Measurements on SiO2 (amorphous) find an electron mass of 0.5 m_e (film, tunnelling effective mass, thermally grown thin oxide, Fowler-Nordheim tunnelling). According to PBE+D3, SiO2 (#46) (+0.5% (001) biaxial strain) has a CBM effective mass of 0.60 m₀.
At the DFT-PBE level, AlScInAs3 (#44) shows a CBM effective mass of 0.14 m₀.
At the DFT-r2SCAN level, HfZrPbMgO6 (#82) (remark: doubtful) shows a CBM effective mass of 0.48 m₀.
According to rSCAN, Ta2InLuO8 (#3) ((001)-plane biaxial strain: +3%, cell clamped out of plane) has a CBM effective mass of 1.95 m₀.